- Ra₂Ba₂P₂O (I4/mmm): an independent-particle absorption spectrum (r²SCAN, shifted to r²SCAN+rVV10's gap) calculated offset of the absorption edge above Eg 0.07 eV
- niobium oxide dibromide (C2), gap: HSE06, wavelength: 435, thickness: 500: an independent-particle absorption spectrum (r²SCAN+D4, shifted to HSE06's gap) calculated offset of the absorption edge above Eg 0.31 eV, abs. coeff. (435 nm) 1.07 per μm, photovoltaic efficiency limit for an absorber thickness of 500 nm 12.0 %
- Rb₂Zn₂O₃ (Pbam), gap: HSE06, wavelength: 589, thickness: 500: an independent-particle absorption spectrum (r²SCAN, shifted to HSE06's gap) calculated offset of the absorption edge above Eg 0.04 eV, 589 nm refractive index 1.85, birefringence at 589 nm 0.186
- corundum-type indium oxide (R3̄c): an independent-particle absorption spectrum (r²SCAN, shifted to G0W0's gap) calculated offset of the absorption edge above Eg 0.41 eV
- In₂TeCl₆ (Fm3̄m), gap: HSE06, wavelength: 589, thickness: 500: an independent-particle absorption spectrum (r²SCAN+rVV10, shifted to HSE06's gap) calculated offset of the absorption edge above Eg 0.18 eV, spread of the absorption onset energy E_onset between polarisations 0.00 eV, abs. coeff. (589 nm) 0.00 per μm, photovoltaic efficiency limit for an absorber thickness of 500 nm 2.2 %, reciprocal dispersive power 11.0
- Cs₃H(SH)₂ (C2/m), gap: HSE06, wavelength: 589, thickness: 500: an independent-particle absorption spectrum (r²SCAN+rVV10, shifted to HSE06's gap) calculated offset of the absorption edge above Eg 0.19 eV, 589 nm refractive index 1.88, birefringence at 589 nm 0.114
- BaTeI (C2/m), gap: HSE06, wavelength: 589, thickness: 500: an independent-particle absorption spectrum (r²SCAN, shifted to HSE06's gap) calculated offset of the absorption edge above Eg 0.04 eV, 589 nm refractive index 2.64, birefringence at 589 nm 0.580
- RhSbTe (P213), gap: own, wavelength: 589, thickness: 500: r²SCAN calculated offset of the absorption edge above Eg 0.26 eV, calculated Kane energy at the minimum direct band gap 0.32 eV, spread of the absorption onset energy E_onset between polarisations 0.00 eV, abs. coeff. (589 nm) 60.67 per μm, photovoltaic efficiency limit for an absorber thickness of 500 nm 13.4 %, 589 nm refractive index 5.30
- HfGeTe₂Se (P2₁/m), gap: G0W0, wavelength: 1064, thickness: 500: an independent-particle absorption spectrum (r²SCAN+rVV10, shifted to G0W0's gap) calculated offset of the absorption edge above Eg 0.31 eV, spread of the absorption onset energy E_onset between polarisations 0.25 eV, abs. coeff. (1064 nm) 2.84 per μm, photovoltaic efficiency limit for an absorber thickness of 500 nm 17.3 %, 1064 nm refractive index 3.73, birefringence at 1064 nm 0.797
- LiTaMoO6 (P21/c), gap: G0W0, wavelength: 285, thickness: 500: an independent-particle absorption spectrum (r²SCAN, shifted to G0W0's gap) calculated offset of the absorption edge above Eg 0.10 eV, 285 nm refractive index 3.15, birefringence at 285 nm 0.157
- CdSnSeBr₂ (Cmcm), gap: HSE06, wavelength: 589, thickness: 500: an independent-particle absorption spectrum (r²SCAN, shifted to HSE06's gap) calculated offset of the absorption edge above Eg 0.20 eV, 589 nm refractive index 2.55, birefringence at 589 nm 0.096
- W2O5Cl2 (Cmm2), gap: own, wavelength: 589, thickness: 500: r²SCAN+U+rVV10 calculated offset of the absorption edge above Eg 0.09 eV, calculated Kane energy at the minimum direct band gap 1.48 eV, spread of the absorption onset energy E_onset between polarisations 1.04 eV, abs. coeff. (589 nm) 0.00 per μm, photovoltaic efficiency limit for an absorber thickness of 500 nm 19.1 %, 589 nm refractive index 3.06